First-principles data

compound & system & theory & remark & ΔE‡ relative to the adsorbed state [eV] & reverse barrier [eV] \\
\hline
a-SiO$_{2}$, surface OH number density = 4.1 per nm² & etch step (*O)2Si(OH)2 + HF(g) → (*O)SiF(OH)2 + *OH (HF breaking the Si-O back bond), at a site where one Si atom starts bonded to O at 1.60, O at 1.63, O at 1.64, O at 1.64 Å, 1.45 nm² cell & ωB97M-V//r2SCAN+rVV10 with a CCSD(T) cluster correction & r2SCAN+rVV10 missed its lab check on barriers; one patch of a glass that a learned potential made; one site of one small amorphous model; the surface is metastable, as it has a lower form & 1.26 & 1.08 \\